At the r2SCAN+rVV10 level, SiHCl₃ adsorbed on fluorinated anatase TiO₂(101), with 5.2 terminal F and 5.2 bridging F per nm² (molecularly adsorbed at 0.86 per nm²) shows a d_min(Cl_ads···Ti_surf), nonbonded of 4.16 Å, a largest Si-Cl bond length change, adsorbed minus free molecule of 0.004 Å and a largest Si-H bond length change, adsorbed minus free molecule of 0.000 Å.